Simulation summary

Within r²SCAN+D4, C3H3PN2 (Cm, monoclinic) is found to have a D_calc of 1.34 g/cm³ and a decomposition energy ΔEd (compound minus competing phases) of 506 meV atom⁻¹.

Within r²SCAN, KCrIr3P4 (P2) is found to have a D_calc of 6.34 g/cm³, a decomposition energy ΔEd (compound minus competing phases) of 181 meV atom⁻¹ and an E_coh per atom of 4.89 eV atom⁻¹.

Within r²SCAN+rVV10, RuSb2Te (P-1) is found to have a D_calc of 7.80 g/cm³, a decomposition energy ΔEd (compound minus competing phases) of -26 meV atom⁻¹ and an E_coh per atom of 4.00 eV atom⁻¹.

Within PBEsol, Ti2O3 (C2/m, monoclinic) is found to have a D_calc of 4.64 g/cm³ and a DOS at the Fermi level of 0.52 per eV per atom. As measured, Ti2O3 (corundum, R-3c) has a density of 4.574 g/cm³ (298 K, X-ray diffraction).

Y2BrCl2 (C2/m) was studied in r²SCAN+rVV10, where its D_calc equals 4.12 g/cm³ and its decomposition energy ΔEd (compound minus competing phases) equals 9 meV atom⁻¹.

Within r²SCAN+D4, GeAs2S5 (P2_1, monoclinic) is found to have a D_calc of 2.77 g/cm³ and a decomposition energy ΔEd (compound minus competing phases) of 41 meV atom⁻¹.

Within PBE, Pt2Ca2Ge (Immm, orthorhombic) is found to have a D_calc of 8.38 g/cm³, an E_coh per atom of 4.64 eV atom⁻¹ and a DOS at the Fermi level of 0.48 per eV per atom.

Within r²SCAN, Al2BaO4 (P-62c, hexagonal) is found to have a D_calc of 4.07 g/cm³ and an E_coh per atom of 6.27 eV atom⁻¹. Measurements on Al2BaO4 (P63) find a density of 3.99 g/cm³.

Within r²SCAN+rVV10, BaThBr6 (Pmma) is found to have a D_calc of 5.67 g/cm³, a decomposition energy ΔEd (compound minus competing phases) of 45 meV atom⁻¹ and an E_coh per atom of 4.33 eV atom⁻¹.

CrK2O4 (P-3m1, trigonal) was studied in r²SCAN, where its D_calc equals 2.65 g/cm³, its decomposition energy ΔEd (compound minus competing phases) equals 33 meV atom⁻¹ and its E_coh per atom equals 4.48 eV atom⁻¹. Measurements on CrK2O4 (Pnma) find a density of 2730 kg/m³ (298 K).

GaBa2Si3 (P6/mmm, hexagonal) was studied in r²SCAN, where its D_calc equals 4.60 g/cm³, its decomposition energy ΔEd (compound minus competing phases) equals 20 meV atom⁻¹, its E_coh per atom equals 3.97 eV atom⁻¹ and its DOS at the Fermi level equals 0.45 per eV per atom.

TaTi3C3Cl2 (P3m1, trigonal) was studied in r²SCAN+rVV10, where its D_calc equals 6.03 g/cm³, its decomposition energy ΔEd (compound minus competing phases) equals 35 meV atom⁻¹, its E_coh per atom equals 6.73 eV atom⁻¹ and its DOS at the Fermi level equals 0.71 per eV per atom.

ZrTa2B7 (C2/m) was studied in r²SCAN, where its D_calc equals 9.06 g/cm³, its decomposition energy ΔEd (compound minus competing phases) equals 31 meV atom⁻¹, its E_coh per atom equals 7.27 eV atom⁻¹ and its DOS at the Fermi level equals 0.11 per eV per atom.

Li3BaF5 (R3m) was studied in r²SCAN, where its D_calc equals 4.08 g/cm³, its decomposition energy ΔEd (compound minus competing phases) equals 61 meV atom⁻¹ and its E_coh per atom equals 4.70 eV atom⁻¹.

Within r²SCAN, Cu4Pt5As (P-1, triclinic) is found to have a D_calc of 15.42 g/cm³, an E_coh per atom of 4.81 eV atom⁻¹ and a DOS at the Fermi level of 0.539 per eV per atom.

Mg3PN (R-3c, rhombohedral) was studied in r²SCAN+rVV10, where its D_calc equals 2.75 g/cm³, its decomposition energy ΔEd (compound minus competing phases) equals -30 meV atom⁻¹ and its E_coh per atom equals 3.68 eV atom⁻¹.

BiTiLu (I4/mmm, tetragonal) was studied in r²SCAN, where its D_calc equals 9.87 g/cm³, its decomposition energy ΔEd (compound minus competing phases) equals 104 meV atom⁻¹, its E_coh per atom equals 4.27 eV atom⁻¹ and its DOS at the Fermi level equals 0.43 per eV per atom.

Within r²SCAN, Ti3CN (Imm2, orthorhombic) is found to have a D_calc of 4.79 g/cm³, a decomposition energy ΔEd (compound minus competing phases) of 31 meV atom⁻¹, an E_coh per atom of 6.58 eV atom⁻¹ and a DOS at the Fermi level of 0.38 per eV per atom.

AuRb (Fm-3m, cubic) was studied in PBE, where its D_calc equals 5.18 g/cm³ and its E_coh per atom equals 2.17 eV atom⁻¹. In the lab, AuRb (CsCl type, Pm-3m) shows a density of 6.78 g/cm³.

Within r²SCAN+U, CoPd2Cl6 (C2/m) is found to have a D_calc of 3.91 g/cm³ and a decomposition energy ΔEd (compound minus competing phases) of 53 meV atom⁻¹.

Within r²SCAN, Cd7Pt2Ba (P6/mmm, hexagonal) is found to have a D_calc of 9.62 g/cm³, a decomposition energy ΔEd (compound minus competing phases) of 93 meV atom⁻¹, an E_coh per atom of 2.40 eV atom⁻¹ and a DOS at the Fermi level of 0.31 per eV per atom.

Within r²SCAN, CuCs2F6 (I4/mmm, tetragonal) is found to have a D_calc of 4.13 g/cm³, a decomposition energy ΔEd (compound minus competing phases) of -40 meV atom⁻¹ and an E_coh per atom of 3.36 eV atom⁻¹.

Within r²SCAN, SnAu2Na (P6_3/mmc, hexagonal) is found to have a D_calc of 10.48 g/cm³, an E_coh per atom of 3.05 eV atom⁻¹ and a DOS at the Fermi level of 0.183 per eV per atom.

Within r²SCAN+rVV10, SrClF (R-3m, rhombohedral) is found to have a D_calc of 3.40 g/cm³, a decomposition energy ΔEd (compound minus competing phases) of 154 meV atom⁻¹ and an E_coh per atom of 4.91 eV atom⁻¹.